At the r2SCAN level, an O atom (bonded to 3 In and 1 Zn; 3.68 Å from the defect) at interstitial H (charge +1; as a hydroxyl; nearest metals In at 2.5 Å, In at 2.7 Å, In at 2.7 Å, Zn at 2.7 Å and Ga at 2.7 Å) in amorphous InGaZnO4 (cooled at 3 K/ps) (remark: such values missed their lab check; a learned potential made the glass) shows a quadrupole coupling C_Q of ¹⁷O of -2.58 MHz and a field-gradient asymmetry η of 0.44.